Computed values

r²SCAN shifted to the HSE06 gap+SOC run on Sn3CaCs4Br12 in Im-3m, no. 229 finished: long-wavelength refractive index = 2.17, high-frequency relative permittivity = 4.72, real refractive index (589 nm) = 2.70, direct-transition absorption onset at α = 1 × 10⁴ cm⁻¹ = 1.77 eV, computed absorption onset relative to the band gap = 0.13 eV, direct-transition absorption onset at α = 10 × 10⁴ cm⁻¹ = 2.27 eV